{"formula": "Fm-3m KH(100) on R-3m LaCuO2(01-12)", "xc": "r2SCAN+rVV10 with HSE06 band edges", "VBM of the film relative to the substrate [eV]": -0.233, "CBM of the film relative to the substrate [eV]": 0.457}
{"formula": "F-43m ZnS(110) on P63/mmc BN(0001)", "xc": "r2SCAN+rVV10 with HSE06 band edges", "VBM of the film relative to the substrate [eV]": 0.00735, "CBM of the film relative to the substrate [eV]": -2.11}
{"formula": "film of TiO2(110) [P4_2/mnm] on tetragonal CdGeAs2(101)", "xc": "r2SCAN+rVV10 with HSE06 band edges", "VBM of the film relative to the substrate [eV]": -2.80, "CBM of the film relative to the substrate [eV]": 0.116}
{"formula": "film of cubic KMgF3(110) on rhombohedral RbNdO2(10-14)", "xc": "r2SCAN+rVV10 with HSE06 band edges", "remark": "4f levels left out", "VBM of the film relative to the substrate [eV]": -4.71, "CBM of the film relative to the substrate [eV]": 0.295}
{"formula": "film of orthorhombic Si2N2O(100) on rhombohedral ZnSnF6(01-12)", "xc": "r2SCAN+rVV10 with HSE06 band edges", "VBM of the film relative to the substrate [eV]": 3.04, "CBM of the film relative to the substrate [eV]": 3.37}
{"formula": "film of cubic NaCl(100) on orthorhombic Sr2Nb2O7(010)", "xc": "r2SCAN+rVV10 with HSE06 band edges", "VBM of the film relative to the substrate [eV]": 0.293, "CBM of the film relative to the substrate [eV]": 2.93}
{"formula": "film of cubic CdF2(111) on rhombohedral SbI3(0001)", "xc": "r2SCAN+rVV10 with HSE06 band edges", "VBM of the film relative to the substrate [eV]": -3.20, "CBM of the film relative to the substrate [eV]": -0.161}
{"formula": "film of rhombohedral Al2O3(01-12) on tetragonal Sr2TiO4(110)", "xc": "r2SCAN+rVV10 with HSE06 band edges", "VBM of the film relative to the substrate [eV]": -0.643, "CBM of the film relative to the substrate [eV]": 4.02}
{"formula": "film of trigonal MgI2(0001) on tetragonal AlInAs2(100) [zincblende (110)]", "xc": "r2SCAN+rVV10 with HSE06 band edges", "VBM of the film relative to the substrate [eV]": -1.48, "CBM of the film relative to the substrate [eV]": 1.26}
{"formula": "film of tetragonal SnO2(110) on cubic TlBr(110)", "xc": "r2SCAN+rVV10 with HSE06 band edges", "VBM of the film relative to the substrate [eV]": -1.81, "CBM of the film relative to the substrate [eV]": -0.806}
{"formula": "film of cubic BaZrO3(100) on orthorhombic Sr2Nb2O7(010)", "xc": "r2SCAN+rVV10 with HSE06 band edges", "VBM of the film relative to the substrate [eV]": 1.19, "CBM of the film relative to the substrate [eV]": 1.81}
{"formula": "film of cubic KBr(110) on tetragonal HgCdTe2(112) [zincblende (110)], fit 3", "xc": "r2SCAN+rVV10 with HSE06 band edges", "VBM of the film relative to the substrate [eV]": -2.27, "CBM of the film relative to the substrate [eV]": 2.81}
{"formula": "film of cubic BaSnO3(100) on cubic NaBr(100)", "xc": "r2SCAN+rVV10 with HSE06 band edges", "VBM of the film relative to the substrate [eV]": -0.962, "CBM of the film relative to the substrate [eV]": -3.72}
{"formula": "film of hexagonal WSe2(0001) on cubic BAs(111)A, fit 2", "xc": "r2SCAN+rVV10 with HSE06 band edges", "VBM of the film relative to the substrate [eV]": -0.647, "CBM of the film relative to the substrate [eV]": -0.985}
{"formula": "film of rhombohedral Al2O3(0001) on triclinic In4Sn3O12(001)", "xc": "r2SCAN+rVV10 with HSE06 band edges", "VBM of the film relative to the substrate [eV]": 1.63, "CBM of the film relative to the substrate [eV]": 7.05}
{"formula": "film of rhombohedral Bi2Se3(0001) on monoclinic V2O5(001)", "xc": "r2SCAN+rVV10 with HSE06 band edges", "VBM of the film relative to the substrate [eV]": 2.44, "CBM of the film relative to the substrate [eV]": -0.176}
{"formula": "film of monoclinic Gd3BiO3(100) on tetragonal BaHfN2(001)", "xc": "r2SCAN+rVV10 with HSE06 band edges", "remark": "4f levels left out", "VBM of the film relative to the substrate [eV]": 2.69, "CBM of the film relative to the substrate [eV]": 1.17}
{"formula": "film of trigonal Nd2O3(0001) on rhombohedral Ba3P2O8(0001)", "xc": "r2SCAN+rVV10 with HSE06 band edges", "remark": "4f levels left out", "VBM of the film relative to the substrate [eV]": 0.232, "CBM of the film relative to the substrate [eV]": -1.55}
{"formula": "film of tetragonal ZrO2(100) on cubic Lu2O3(110)", "xc": "r2SCAN+rVV10 with HSE06 band edges", "VBM of the film relative to the substrate [eV]": -0.174, "CBM of the film relative to the substrate [eV]": -0.198}
{"formula": "film of tetragonal CuInS2(110) on cubic LaN(100)", "xc": "r2SCAN+rVV10 with HSE06 band edges", "VBM of the film relative to the substrate [eV]": 0.215, "CBM of the film relative to the substrate [eV]": 0.761}
{"formula": "film of monoclinic NdNbO4(010) on monoclinic LaNbO4(010)", "xc": "r2SCAN+rVV10 with HSE06 band edges", "remark": "4f levels left out", "VBM of the film relative to the substrate [eV]": -0.0603, "CBM of the film relative to the substrate [eV]": -0.137}
{"formula": "film of cubic GaSb(110) on cubic PbSe(110)", "xc": "r2SCAN+rVV10 with HSE06 band edges", "VBM of the film relative to the substrate [eV]": 0.634, "CBM of the film relative to the substrate [eV]": 0.938}
{"formula": "film of TiO2(101) [I4_1/amd] on tetragonal K2HgO2(110)", "xc": "r2SCAN+rVV10 with HSE06 band edges", "VBM of the film relative to the substrate [eV]": -0.380, "CBM of the film relative to the substrate [eV]": -0.0744}
{"formula": "film of cubic SnF3(100) on cubic PbS(100)", "xc": "r2SCAN+rVV10 with HSE06 band edges", "VBM of the film relative to the substrate [eV]": -3.63, "CBM of the film relative to the substrate [eV]": -0.0979}
{"formula": "film of cubic PbS(100) on tetragonal ThOTe(001)", "xc": "r2SCAN+rVV10 with HSE06 band edges", "VBM of the film relative to the substrate [eV]": 0.905, "CBM of the film relative to the substrate [eV]": 0.807}
{"formula": "film of orthorhombic LaScO3(001) on cubic BaSnO3(110)", "xc": "r2SCAN+rVV10 with HSE06 band edges", "VBM of the film relative to the substrate [eV]": 0.464, "CBM of the film relative to the substrate [eV]": 3.72}
{"formula": "film of orthorhombic PbO(100) on SiO2(100) [I-42d]", "xc": "r2SCAN+rVV10 with HSE06 band edges", "VBM of the film relative to the substrate [eV]": 4.55, "CBM of the film relative to the substrate [eV]": -0.374}
{"formula": "film of cubic AlAs(110) on cubic MgTe2(110)", "xc": "r2SCAN+rVV10 with HSE06 band edges", "VBM of the film relative to the substrate [eV]": -0.209, "CBM of the film relative to the substrate [eV]": 0.0285}
{"formula": "R-3c AlF3(10-11) on I-42d SiO2(101), fit 3", "xc": "r2SCAN+rVV10 with HSE06 band edges", "VBM of the film relative to the substrate [eV]": -2.28, "CBM of the film relative to the substrate [eV]": 0.642}
{"formula": "film of cubic LiCl(100) on tetragonal NiSi3P4(100), fit 2", "xc": "r2SCAN+rVV10 with HSE06 band edges", "VBM of the film relative to the substrate [eV]": -2.23, "CBM of the film relative to the substrate [eV]": 4.75}
{"formula": "Pm-3m BaSnO3(110) on P2/c ScNbO4(110), fit 2", "xc": "r2SCAN+rVV10 with HSE06 band edges", "VBM of the film relative to the substrate [eV]": 0.0632, "CBM of the film relative to the substrate [eV]": -2.49}
{"formula": "Fm-3m SrF2(111) on P63/mmc GaS(0001)", "xc": "r2SCAN+rVV10 with HSE06 band edges", "VBM of the film relative to the substrate [eV]": -3.37, "CBM of the film relative to the substrate [eV]": 3.42}